First-principles data

At the PET-MAD-S 1.6 (machine-learned potential) level, KNa2Ga3Te6 (C2/m) (remark: doubtful: the cell and its end members may not have kept one structure) shows an energy relative to the composition-weighted average of NaGaTe2 and KGaTe2 in their R-3m forms of 9.807 meV per atom.